r2SCAN+rVV10 on r2SCAN geometries predicts that (100) cleavage through a layer of substitutional As on Mo sites in molybdenum in No. 229 (As coverage 2.52 atoms nm⁻² or 1 per 4 primitive 1×1 cells, no net cell charge, cleavage through a 1.58 Å interlayer gap) (remark: not checked against measurements; r2SCAN probably overstates the clean faces' magnetism) has a relaxed cleavage energy (sum over both faces) of 6.46 J/m².

r2SCAN+rVV10 on r2SCAN geometries gives (111) cleavage through a layer of substitutional Pd on Rh sites in elemental rhodium in No. 225 (Pd coverage 4.0 atoms nm⁻² or 1 per 4 primitive 1×1 cells, no net cell charge, cleavage through a 2.19 Å interlayer gap) (remark: not checked against measurements; r2SCAN probably overstates the clean faces' magnetism) a relaxed cleavage energy (sum over both faces) of 5.02 J/m².

r2SCAN+rVV10 on r2SCAN geometries gives (111) cleavage through a layer of substitutional Ag on Ir sites in iridium in No. 225 (Ag coverage 3.91 atoms nm⁻² or 1 per 4 primitive 1×1 cells, no net cell charge, cleavage through a 2.22 Å interlayer gap) (remark: not checked against measurements) a relaxed cleavage energy (sum over both faces) of 5.14 J/m².

RPBE on rescaled r2SCAN geometries gives (111) cleavage through a layer of substitutional Sn on Cu sites in copper in No. 225 (Sn coverage 6.03 atoms nm⁻² or 1 per 3 primitive 1×1 cells, no net cell charge, cleavage through a 2.06 Å interlayer gap) (remark: not checked against measurements) a relaxed cleavage energy (sum over both faces) of 1.151 J/m².